[r2SCAN] La2Y2LuP5 in C2/m: avg. distance from Y to its 6 NNs = 2.890 Å, avg. distance from La to its 6 NNs = 2.950 Å
[LDA] rhombohedral Hf2V3Fe in R-3m, neutral hafnium vacancy, 24-site supercell: electronic DOS in a window of about ±0.4 eV centered on the Fermi energy = 1.261 states/eV per atom
[PBEsol+DMFT] monoclinic Ti2Cd in C2/m: largest local d moment surviving at long times in the paramagnet = 0.126 μ_B, max. instantaneous d moment = 1.697 μ_B, mass enhancement factor = 1.209
[HSE03] monoclinic Sc5GeSe5 in C2/m: electronic DOS in a window of about ±0.4 eV centered on the Fermi energy = 0.209 states/eV per atom
[PBEsol] tetragonal Co4ZnGa3 in P4/mmm, neutral cobalt vacancy (next to 8 Ga), 32-site supercell, all Δμ = 0 relative to the elemental phases: defect formation enthalpy ΔH_f = 0.61 eV
[r2SCAN+D4+SOC] (100)-oriented orthorhombic ordered Rb0.5Li0.5Cl surface in Cmcm, 6.1 Å thick film (remark: doubtful: it includes the strain energy of another functional's geometry): surface formation energy = 0.32 J/m²
[PBEsol] monoclinic Fe4B3 in C2/c: a-axis lattice constant = 6.355 Å, cell length b = 4.924 Å, length of lattice vector c = 7.540 Å, ρ = 7.338 g cm⁻³, mean nearest-neighbour (NN) spacing = 1.948 Å, conventional-cell β = 101.1 deg
[LDA] tetragonal Rh3Pt5 in I4/mmm, zinc at the platinum position (next to 8 Pt and 4 Rh), doped with 20% zinc: electronic DOS in a window of about ±0.4 eV centered on the Fermi energy = 1.091 states/eV per atom
[r2SCAN] rhombohedral Ge3Te4 in R-3m, two-dimensional (2D) nanosheet, 1-layer slab (remark: doubtful): electronic DOS in a window of about ±0.2 eV centered on the Fermi energy = 0.553 states/eV per atom
[r2SCAN+SOC] (001)-oriented monoclinic Y2PtSi surface in P2_1/m, 14.6 Å thick film: work function Φ = 2.31 eV
[r2SCAN] hexagonal Ca5ZnPb3 in P6_3/mcm: mean atomic volume = 29.7 Å3/atom
[B3LYP] Cs2BaCdAs2 in P-4m2: mean atomic volume = 41.0 Å3/atom
[r2SCAN+rVV10] (001)-oriented monoclinic ordered In0.5GaAl0.5O3 surface in C2/c, 7.8 Å thick film: IP = 6.58 eV
[HSE06] triclinic BaBiO3 (barium bismuthate) in P-1, tellurium at the bismuth position (site 2 of 2), 1 out of 6: electronic DOS in a window of about ±0.4 eV centered on the Fermi energy = 0.085 states/eV per atom
[PBEsol] Ti2NbAl3 in P-3m1: elastic stiffness constant C33 = 287.1 GPa, elastic stiffness constant C44 = 44.96 GPa, polycrystalline Poisson's ratio ν (Hill average) = 0.302, longitudinal acoustic velocity (polycrystalline average) = 6.541 km s⁻¹, speed of sound (shear waves, polycrystal) = 3.484 km s⁻¹, elastic-constant Debye temperature T_D = 459.4 K
[r2SCAN+rVV10] monoclinic Mg3In2SnO8 in Cm, neutral magnesium-on-indium antisite (site 1 of 2), 28-site supercell: total magnetization of the cell = 1 μ_B, largest on-site spin moment = 0.230 μ_B